Calculated properties

formula  space group  case  functional  V/N [Å³ per atom]
PbAg2GeO4  I222  at 8 GPa  DFT-PBEsol  13.5